Simulation summary

formula & symmetry & theory & bulk modulus B0 [GPa] \\
\hline
C₁₀H₈Br₂CdN₂ & #50 & r2SCAN+rVV10 & 21 \\
Y3Ru2Cu & P4/mmm & r2SCAN & 97 \\
ZrFeCo & #74 & r2SCAN & 146 \\
Ba₃SrLa₂Te₆ & #12 & r2SCAN+rVV10 & 42 \\
MnFeAs & #189 & r2SCAN & 84 \\
ScSbSe₃ & #160 & r2SCAN+rVV10 & 38 \\
Y2PtCuAl4 & Amm2 & r2SCAN & 99 \\
Sr₃Rh₂Ga₉ & #71 & r2SCAN & 54 \\
VFe₂Pt₈ & #12 & r2SCAN & 235 \\
Sc3CoAl3Si2 & P-62m & r2SCAN & 115 \\
Co₃Ga₂Al & #123 & r2SCAN & 186 \\
NiAl₂Cr₃S₈ & #160 & r2SCAN & 95 \\